DFT results

When Sn and Zr on each other's sites in Zr5Sn3P (P63/mcm) (charge: 0) is calculated with r2SCAN, the site-exchange energy for two neighboring atoms is 4.26 eV.
We ran r2SCAN with HSE06 band edges on interstitial Zr in polar orthorhombic zirconium(IV) oxide (at the defect's most favorable μ limit) (remark: further charges may be stable) and found that its formation energy in the +4 charge state with the Fermi level at the valence band maximum is -9.30 eV, its formation energy in the +3 charge state with the Fermi level at the valence band maximum is -6.01 eV, its formation energy in the +2 charge state with the Fermi level at the valence band maximum is -2.47 eV, its formation energy in the +1 charge state with the Fermi level at the valence band maximum is 1.04 eV and its formation energy in the 0 charge state with the Fermi level at the valence band maximum is 4.93 eV.
We ran r2SCAN+rVV10 on a neutral missing Mn atom in AgMn2InTe4 (I-42m) (Mn-rich chemical potentials) and found that its defect formation enthalpy ΔH_f is 2.44 eV.
We ran r2SCAN on the (010) surface plane of Mn3Al2B2 (Cmmm) (top layer a half layer of Mn, then Al) and found that its direction-averaged surface stress (tensile positive) is 2.8 N/m.
When the (111) surface plane of Ca2ScTaN4 (P2/m) (top layer 2 N, then Ca2ScTa) is calculated with r2SCAN, the calculated electronic band gap of the surface is 0.27 eV.
When the (111) surface plane of alpha-tungstia (P4/nmm) (top layer a half layer of O, then W) is calculated with r2SCAN, the calculated electronic band gap of the surface is 0.94 eV.
We ran HSE06 on H migration by the interstitial mechanism in SiO2 (α-quartz, charge -1) (remark: this method missed its lab check) and found that its migration energy barrier in the [0 0 1] direction is 0.26 eV.
We ran r2SCAN with HSE06 band edges on Zn-site Li in schafarzikite-type zinc antimonite (remark: further charges may be stable) and found that its E(0/-) - E_VBM is 0.71 eV and its E_CBM - E(0/-) is 2.92 eV.
When a missing P atom in cadmium diphosphide (I4122) (at the defect's most favorable μ limit) is calculated with r2SCAN with HSE06 band edges (remark: further charges may be stable), the formation energy in the +1 charge state with the Fermi level at the valence band maximum is 0.73 eV and the formation energy in the -1 charge state with the Fermi level at the valence band maximum is 3.26 eV.
When Ti-site Al in TiSnO4 (I41md) (at the defect's most favorable μ limit) is calculated with r2SCAN with HSE06 band edges (remark: further charges may be stable), the formation energy in the +1 charge state with the Fermi level at the valence band maximum is 2.06 eV, the formation energy in the 0 charge state with the Fermi level at the valence band maximum is 1.56 eV and the formation energy in the -1 charge state with the Fermi level at the valence band maximum is 2.12 eV.
When the (010) surface plane of cesium tetradecahydrononaborate (P-1) (top layer H, then BH2, from the bulk band edges) is calculated with r2SCAN, the valence band maximum below the vacuum level is 5.89 eV.
When In diffusion via vacancies in luzonite-type In0.25Ga0.75As (ion charge: 3, path: the easiest) is calculated with r2SCAN+rVV10 on a learned potential's paths, the diffusion barrier along a path using only the mobile ion's own lattice sites is 3.60 eV.
We ran HSE06 on interstitial O adjacent to Al-site C in α-aluminum(III) oxide (R-3c) (remark: the host may rearrange around C_Al–O_i(+3); shallow levels aren't counted) and found that its highest charge state in which the defect is stable is 3 e.
We ran r2SCAN on Cu4In3AlSe8 (P1) and found that its distance between the nearest copper and selenium atoms is 2.41 Å, its distance between the nearest aluminum and selenium atoms is 2.42 Å and its distance between the nearest indium and selenium atoms is 2.60 Å.
When the (101) surface plane of CuZn2AlSe4 (I-42m) (top layer a half layer of Cu, then Se) is calculated with r2SCAN, the outward displacement of the outermost Cu atoms relative to the slab centre is -0.99 Å.
When interstitial P in CuPt-type In0.5Ga0.5P (at the defect's most favorable μ limit) is calculated with r2SCAN with HSE06 band edges, the formation energy with the Fermi level at midgap is 2.66 eV.
When Cu-site Cd in copper(I) dicyanamide (Cmcm) (atomic chemical potentials pinned by the products of host decomposition) is calculated with r2SCAN+rVV10 with HSE06 band edges, the formation energy with the Fermi level at midgap is 0.51 eV.
When Te-site F in AgAl3As2Te2 (P-4m2) is calculated with r2SCAN+rVV10 with HSE06 band edges, the E(+/-) - E_VBM is 0.48 eV and the E_CBM - E(+/-) is 1.06 eV.
When a Ca-on-Zr antisite defect in orthorhombic calcium zirconium trioxide (Pnma) is calculated with r2SCAN with HSE06 band edges (remark: further charges may be stable), the zero-phonon transition energy for electron capture by the q = -1 defect is 4.33 eV, the d_FC (electron capture, initial charge state -1) is 1.32 eV, the mean phonon energy ħω for electron capture at q = -1 is 53 meV, the Huang–Rhys factor S (lower bound, electron capture, q = -1) is 25.0, the classical barrier for nonradiative electron capture in the -1 charge state is 1.73 eV and the luminescence peak if a centre of charge -1 captures an electron radiatively is 3.02 eV.
We ran r2SCAN+U on a neutral missing Co atom in ilmenite-type cobalt titanium trioxide (Co-rich chemical potentials) and found that its change in net magnetic moment is 1 Bohr magnetons.
When a neutral missing N atom in ordered In0.25Ga0.75N (Cm) (2a site (0.43, 0, 0.74), N-rich conditions) is calculated with r2SCAN, the unrelaxed formation energy E_f is 2.10 eV.
When the (010) surface of MgNi2O3 (Immm) (ending in MgNi2O3 over MgNi2O3) is calculated with r2SCAN+U, the outward displacement of the outermost O atoms relative to the slab centre is 0.00 Å, the outward displacement of the outermost Ni atoms relative to the slab centre is -0.03 Å and the outward displacement of the outermost Mg atoms relative to the slab centre is -0.06 Å.
When the (001) surface plane of SrFeTeO6 (C2) (top layer a half layer of Sr, then O, from the bulk band edges) is calculated with r2SCAN, the electron affinity is 2.76 eV.
When the (101) surface plane of Mg4Ag3 (I4/mmm) (top layer Ag, then Ag and Mg and, on the other side, top layer Ag, then Mg) is calculated with r2SCAN, the average surface energy is 1.07 J/m2 and the average isotropic surface stress (positive = tensile) is 1.0 N/m.
We ran r2SCAN on the (001) surface plane of Ba3Zn4Si2 (C2/m) (top layer Zn, then Ba) and found that its direction-averaged surface stress (tensile positive) is 0.3 N/m.
We ran r2SCAN on a dilute Cu solute in ZrRh (Pnma) (remark: it replaces Rh) and found that its E_sol at the solubility limit is 0.13 eV and its volume change of the host lattice is -0.5 Å³ per solute atom.
We ran r2SCAN on the (011) surface plane of Sr6Ge5N2 (Pmmn) (top layer Sr, then Ge) and found that its work function Φ is 3.12 eV.
We ran r2SCAN+rVV10 on ceric molybdate (P-3m1) and found that its exfoliation energy is 29.3 meV/Å², its exfoliation energy E_exf is 91 meV per atom, its ionization potential (IP) of the isolated layer is 9.15 eV and its electron affinity E_EA of the free-standing monolayer is 6.80 eV.
We ran HSE06 on the (01-12) surface plane of Zn2Fe3RhO8 (R-3m) (top layer a half layer of Zn, then Fe2O4, from the bulk band edges) and found that its electron affinity is 3.63 eV.
When Bi-site Sn in Ca2BiO2(AsO4) (Cmc21) is calculated with DD-RSH-CAM, the E(+/0) - E_VBM is 2.91 eV, the E_CBM - E(+/0) is 2.90 eV, the E(0/-) - E_VBM is 3.29 eV and the E_CBM - E(0/-) is 2.52 eV.
We ran r2SCAN on the (110) surface plane of TiNiCuIn (F-43m) (top layer TiNiCuIn, then TiNiCuIn) and found that its work function Φ is 4.42 eV.
We ran r2SCAN with HSE06 band edges on a Ba-on-Ag antisite defect in Ba4AgAuO6 (Cmcm) and found that its number of unpaired electrons in the +1 charge state is 0.00, its number of unpaired electrons in the 0 charge state is 1 and its number of unpaired electrons in the -1 charge state is 0.00.